Computed values

## NiCuBC in Amm2
PET-OMat-S (machine-learned potential) results
remark: without LO-TO splitting
top zone-centre optical mode: 1135 cm-1

## Sn4S5SeTe2 in Cm, +4.5% biaxial strain in the (010) plane
GGA-PBEsol results
longest Se bond length in the first coordination shell: 2.745 angstrom
out-of-plane strain ε_⊥ for the (010) orientation: -2.033 %

## CoIr2Si6 in P-3m1
rSCAN results
electronic DOS in a window of about ±0.2 eV centered on the Fermi energy: 0.308 states/eV per atom

## InGaN2 in Cm, -1% uniaxial strain along [010]
SevenNet-l3i5 (machine-learned potential) results
V/N: 13.8 Å^3/atom